MS0 gives a neutral He interstitial defect (He_{i}) in Sc2TeSe (P-6m2, No. 187) (36-atom simulation cell, with respect to the elemental phases) (remark: doubtful: it includes the strain energy of another functional's geometry) a ΔE_f of 1.48 eV.